Calculated properties

formula	system	method	remark	initial-state O 1s core-level binding energy shift relative to the O average in the defect-free film [eV]	initial-state chemical shift of the O 1s XPS binding energy from the same atom's defect-free value [eV]
am-InGaZnO4	O atom (bonded to 1 In and 2 Ga; 3.95 Å from the defect) at interstitial H (charge +1; as a hydroxyl; nearest metals Zn at 2.5 Å, Ga at 2.5 Å, In at 2.6 Å, In at 3.4 Å and In at 3.4 Å)	r2SCAN	not checked against measurements; a learned potential made the glass; without the cell's charged background, about 0.2 eV higher per unit of positive charge; with the core hole its sign may differ	0.05	0.05